DFT results

According to DFT-r2SCAN, the (01-11) surface of Ir3Si2 (P-3m1) has a work function Φ of 4.86 eV. At the DFT-PBEsol level, the (10-12) hexagonal Co$_{3}$GeNb$_{2}$ surface (P6$_{3}$/mmc, no. 194) (no spin) shows a work function Φ of 4.09 eV. At the DFT-r2SCAN level, the (101) orthorhombic N$_{3}$SrZr$_{2}$ surface (Pnma, no. 62) shows a work function Φ of 1.99 eV. At the DFT-r2SCAN level, the (321) tetragonal Al$_{4}$ErMo$_{2}$ surface (I4/mmm, no. 139) shows a work function Φ of 4.00 eV.